Crystal	Symmetry	System	Theory	Remark	Result
Mg2Nb2O7	C2/m	(110) surface, ending in O over O and Mg	r2SCAN	-	calculated E_g,surf 3.46 eV
Y3SbTe2	Immm, no. 71	(010) slab, Y3SbTe2-terminated, with Y3SbTe2 beneath	r²SCAN+rVV10	-	tensile surface stress τ averaged over in-plane directions 1.7 N/m
Janus SnSeS	-	S antisite on the Se site, in the growth limit that most favours this defect	r²SCAN+rVV10 with HSE06 band edges	further charges may be stable	defect formation energy with E_F halfway between the VBM and CBM -0.10 eV
alpha-Al2O3	-	substitutional C on the Al site neighboring substitutional C on the O site	HSE06	the host may rearrange around C_Al–C_O(+7); C_Al–C_O(+7) may not be converged; a level of C_Al–C_O may be missing	metastable transition level ε(7+/6+) measured from the VBM 3.07 eV; metastable transition level ε(7+/6+) measured down from the CBM 5.04 eV
ZnCu2SiS4	Pc, no. 7	substitutional Li on the Zn site, in the growth limit that most favours this defect	r²SCAN with HSE06 band edges	-	defect formation energy of the 0 charge state for E_F at the valence band edge 0.97 eV; defect formation energy of the -1 charge state for E_F at the valence band edge 1.15 eV
Sr4SbAsO	I4mm, no. 107	substitutional N on the O site	r²SCAN+rVV10 with HSE06 band edges	further charges may be stable	number of unpaired electrons in the 0 charge state 1; number of unpaired electrons in the -1 charge state 0.00
2H-MoS2	P63/mmc, no. 194	Mo antisite on the S site, in the growth limit that most favours this defect	r²SCAN+rVV10 with HSE06 band edges	The perfect crystal gains by a distortion that a defect or a carrier set off in another calculation, so it is probably unstable at 0 K, and these numbers are for the undistorted form	defect formation energy with E_F halfway between the VBM and CBM 3.16 eV
HfLi2O3	C2/c, no. 15	substitutional Nd on the Li site, Wyck. 4e, frac. coords [0, 0.24, 0.25]	r²SCAN with HSE06 band edges	4f levels left out	transition level ε(2+/+) measured from the VBM 5.07 eV; transition level ε(2+/+) measured down from the CBM 0.95 eV; transition level ε(+/0) measured from the VBM 5.26 eV; transition level ε(+/0) measured down from the CBM 0.76 eV; transition level ε(0/-) measured from the VBM 5.66 eV; transition level ε(0/-) measured down from the CBM 0.35 eV